We ran a mean-field microkinetic model on r2SCAN+rVV10//rev-vdW-DF2 (worse than guessing on published processes) on thermal ALD MoSi$_{2}$ (substrate: hexagonal MoSi$_{2}$(10$\bar{1}$1), termination: Si, pulse order: MoF$_{5}$, SiH$_{3}$Cl) (doses: 10 Pa for 2 s then 100 Pa for 10 s, with 5 s purges) (remark: this model missed its lab check; some by-products' volatility is assumed; saturation is unsure, as dense layers rebuild the surface; no growth of MoSi2; that may be false, as this functional puts deposition too far uphill; not yet steady; the outcome rests on a by-product's vapour pressure, which is very unsure) and found that its net growth per cycle (GPC) of Mo at 200 °C is 0.012 atoms/nm² and its net growth per cycle (GPC) of Si at 200 °C is 0.00 atoms/nm². When thermal atomic layer deposition of Mo on Mo(110) from MoI$_{4}$ and CH$_{3}$CH$_{2}$OH, with MoI$_{4}$ dosed first (doses: 10 Pa for 2 s then 100 Pa for 10 s, with 5 s purges) is calculated with a mean-field microkinetic model on rev-vdW-DF2 (worse than guessing on published processes) (remark: this model missed its lab check; by-products leave only because the model's crowding weakens their binding; unlimited, CVD-like growth from an endless supply of gas), the net growth per cycle (GPC) of Mo at 300 °C is 2.0 atoms/nm². We ran a mean-field microkinetic model on optB88-vdW//rev-vdW-DF2 (worse than guessing on published processes) on MoCl$_{4}$/SiH$_{3}$Cl thermal ALD of Mo$_{3}$Si (MoCl$_{4}$ dosed first) on Si-terminated Mo$_{3}$Si(110) (doses: 10 Pa for 2 s then 100 Pa for 10 s, with 5 s purges) (remark: this model missed its lab check; some by-products' volatility is assumed; self-limited growth, off the film's composition; the amount may depend on the film's assumed reach) and found that its net growth per cycle (GPC) of Mo at 200 °C is 17 atoms/nm², its net growth per cycle (GPC) of Si at 200 °C is 34 atoms/nm², its net growth per cycle (GPC) of Mo at 300 °C is 23 atoms/nm², its net growth per cycle (GPC) of Si at 300 °C is 46 atoms/nm², its net growth per cycle (GPC) of Mo at 400 °C is 22 atoms/nm² and its net growth per cycle (GPC) of Si at 400 °C is 44 atoms/nm².